transition state of the gas-phase abstraction Pt(CH3)2(cod) + H → Pt(cyclo[CH2CH2CHCHCH2CHCHCH])(CH3)2 + H2, doublet path; cod: 1,5-cyclooctadiene; ωB97X-D3(BJ); modulus of the imaginary frequency ω‡: 1404 cm^-1; Hirshfeld charge of the first reactant fragment: 0.03 e; summed atomic spin populations Σρ_spin of the reactant 1 fragment: 0.51
transition state of the gas-phase oxidative addition Ir(acac)(cod) + SiH4 → IrH(SiH3)(acac)(cod), singlet path; acac: acetylacetonate, cod: 1,5-cyclooctadiene; ωB97X-D3(BJ); modulus of the imaginary frequency ω‡: 53 cm^-1; Hirshfeld charge of the first reactant fragment: 0.00 e
transition state of the gas-phase protolysis NiCp2 + CH3OH → Ni(CH3O)Cp + CpH, triplet path; ωB97X-D3(BJ); modulus of the imaginary frequency ω‡: 807 cm^-1; Hirshfeld charge of the first reactant fragment: 0.12 e; summed atomic spin populations Σρ_spin of the reactant 1 fragment: 1.90
transition state for MoO2Br2 + SiF(OSiH3)3 → MoO2BrF + SiBr(OSiH3)3 in the gas phase, singlet path; second reactant: a molecular model of a fluoride; surface modeled: silica; ωB97X-D3(BJ); modulus of the imaginary frequency ω‡: 72 cm^-1; Hirshfeld charge of the first reactant fragment: 0.10 e
transition state for HfI4 + SiF(OSiH3)3 → HfFI3 + SiI(OSiH3)3 in the gas phase, singlet path; second reactant: a molecular model of a fluoride; surface modeled: silica; ωB97X-D3(BJ) (remark: another of the model's groups binds in the highest saddle, which may lie too low); modulus of the imaginary frequency ω‡: 80 cm^-1; internuclear distance R(Hf–O) of the additional bond between the two reactant fragments: 2.29 Å; MBO of the extra Hf–O bond between the two reactants: 0.32; Hirshfeld charge of the first reactant fragment: -0.02 e
activated complex in the gas-phase protolytic reaction between Ga(CH3)3 and HCOOH that yields Ga(HCOO)(CH3)2 and CH4, singlet path; ωB97X-D3(BJ); modulus of the imaginary frequency ω‡: 1158 cm^-1; Hirshfeld charge of the first reactant fragment: 0.03 e
the transition state of the gas-phase ligand exchange TaCl5 + SiH3N(CH3)2 → Ta(N(CH3)2)Cl4 + SiH3Cl, singlet path; ωB97X-D3(BJ); modulus of the imaginary frequency ω‡: 145 cm^-1; Hirshfeld charge of the first reactant fragment: 0.01 e
transition state of the gas-phase silylation Al(CH3CH(CH3)O)(CH3)2 + Si2H6 → Al(SiH3)(CH3)2 + SiH3OCH(CH3)2, singlet path; ωB97X-D3(BJ); modulus of the imaginary frequency ω‡: 244 cm^-1; internuclear distance R(Al–Si) of the additional bond between the two reactant fragments: 2.85 Å; MBO of the extra Al–Si bond between the two reactants: 0.16; Hirshfeld charge of the first reactant fragment: 0.05 e
the transition state of the gas-phase protolysis Ru(EtCp)2 + HCl → Ru(EtCp)Cl + EtCpH, singlet path; EtCpH: 1-ethylcyclopentadiene; ωB97X-D3(BJ); modulus of the imaginary frequency ω‡: 332 cm^-1; Hirshfeld charge of the first reactant fragment: 0.49 e
first-order saddle point on the gas-phase ligand-exchange pathway from RuOF4 + Al(CH3)3 to RuO(CH3)F3 + Al(CH3)2F, singlet path; ωB97X-V; modulus of the imaginary frequency ω‡: 125 cm^-1; Hirshfeld charge of the first reactant fragment: 0.20 e
transition state of the gas-phase reaction MoOF4 + SiH3NHSiH3 → MoO(N(SiH3)2)F3 + HF, singlet path; second reactant: a molecular model of an imide bridge; surface modeled: silicon nitride; ωB97X-V; modulus of the imaginary frequency ω‡: 733 cm^-1; Hirshfeld charge of the first reactant fragment: -0.01 e
transition state of the gas-phase ligand exchange Pt(CH3)3Cp + AlH3 → PtH(CH3)3 + AlH2Cp, singlet path, step 1 of 2; ωB97X-D3(BJ); modulus of the imaginary frequency ω‡: 200 cm^-1; Hirshfeld charge of the first reactant fragment: 0.27 e
transition state of the gas-phase abstraction Ir(MeCp)(chd) + H → Ir(cyclo[CH2CHCHCHCHCH])(MeCp) + H2, doublet path; chd: 1,3-cyclohexadiene; ωB97X-D3(BJ); modulus of the imaginary frequency ω‡: 1246 cm^-1; Hirshfeld charge of the first reactant fragment: 0.05 e; summed atomic spin populations Σρ_spin of the reactant 1 fragment: 0.55
activated complex in the gas-phase protolytic reaction between B(CH3)3 and HCOOH that yields B(CH3)2(OCHO) and CH4, singlet path; ωB97X-D3(BJ); modulus of the imaginary frequency ω‡: 1230 cm^-1; Hirshfeld charge of the first reactant fragment: -0.09 e
transition state of the gas-phase reaction MoOF4 + Si(OH)2(OSiH3)2 → Mo(OSi(OH)(OSiH3)2)(OH)F4, singlet path; second reactant: a molecular model of a geminal silanol; surface modeled: silica; ωB97X-D3(BJ); modulus of the imaginary frequency ω‡: 1380 cm^-1; Hirshfeld charge of the first reactant fragment: 0.02 e
transition state of the gas-phase silylation Rh(C2H4)2(acac) + SiH4 → Rh(C2H4)2(SiH3) + Hacac, singlet path, step 2 of 2; Hacac: acetylacetone (enol), acac: acetylacetonate; ωB97X-D3(BJ); modulus of the imaginary frequency ω‡: 342 cm^-1; internuclear distance R(Rh–H) of the additional bond between the two reactant fragments: 1.60 Å; MBO of the extra Rh–H bond between the two reactants: 0.50; Hirshfeld charge of the first reactant fragment: 0.09 e
activated complex in the gas-phase protolytic reaction between AlF3 and HI that yields AlF2I and HF, singlet path; ωB97X-D3(BJ); modulus of the imaginary frequency ω‡: 774 cm^-1; Hirshfeld charge of the first reactant fragment: -0.18 e
the transition state of the gas-phase reaction Si(CH3)3(N(CH3)2) + Si(OOH)(OSiH3)3 → Si(CH3)3(OOSi(OSiH3)3) + HN(CH3)2, singlet path; second reactant: a molecular model of a hydroperoxide; surface modeled: silica; ωB97X-D3(BJ); modulus of the imaginary frequency ω‡: 124 cm^-1; Hirshfeld charge of the first reactant fragment: 0.41 e
transition state of the gas-phase oxidative addition Rh(acac) + CH4 → RhH(acac)(CH3), singlet path; acac: acetylacetonate; ωB97X-D3(BJ); modulus of the imaginary frequency ω‡: 620 cm^-1; Hirshfeld charge of the first reactant fragment: 0.11 e
transition state of the gas-phase reaction HfCpCl3 + cyclo[OSiH2OSiH2] → Hf(OSiH2OSiH2Cl)CpCl2, singlet path; second reactant: a molecular model of a siloxane ring of two Si; surface modeled: silica; ωB97X-D3(BJ); modulus of the imaginary frequency ω‡: 112 cm^-1; Hirshfeld charge of the first reactant fragment: 0.12 e
transition state of the gas-phase silylation TiCpCl3 + SiH4 → Ti(SiH3)Cl3 + CpH, singlet path; ωB97X-D3(BJ); modulus of the imaginary frequency ω‡: 1075 cm^-1; internuclear distance R(Ti–H) of the additional bond between the two reactant fragments: 1.84 Å; MBO of the extra Ti–H bond between the two reactants: 0.28; Hirshfeld charge of the first reactant fragment: 0.01 e
transition state for the gas-phase abstraction reaction HfCl4 + SiCl3 → HfCl3 + SiCl4, doublet path; ωB97X-D3(BJ); modulus of the imaginary frequency ω‡: 52 cm^-1; internuclear distance R(Hf–Si) of the additional bond between the two reactant fragments: 2.79 Å; MBO of the extra Hf–Si bond between the two reactants: 0.40; internuclear distance R(Hf–Cl) of the additional bond between the two reactant fragments: 2.86 Å; MBO of the extra Hf–Cl bond between the two reactants: 0.25; Hirshfeld charge of the first reactant fragment: -0.12 e
gas-phase CoCl2 + SiH4 → CoH(SiH3)Cl2 oxidative addition transition state, sextet path; ωB97X-D3(BJ); modulus of the imaginary frequency ω‡: 1326 cm^-1; Hirshfeld charge of the first reactant fragment: -0.01 e; summed atomic spin populations Σρ_spin of the reactant 1 fragment: 4.43
first-order saddle point on the gas-phase ligand-exchange pathway from NbF5 + AlH3 to NbHF4 + AlH2F, singlet path, step 2 of 2; ωB97X-D3(BJ); modulus of the imaginary frequency ω‡: 227 cm^-1; internuclear distance R(Nb–Al) of the additional bond between the two reactant fragments: 2.94 Å; MBO of the extra Nb–Al bond between the two reactants: 0.16; internuclear distance R(F–Al) of the additional bond between the two reactant fragments: 2.31 Å; MBO of the extra F–Al bond between the two reactants: 0.19; Hirshfeld charge of the first reactant fragment: -0.03 e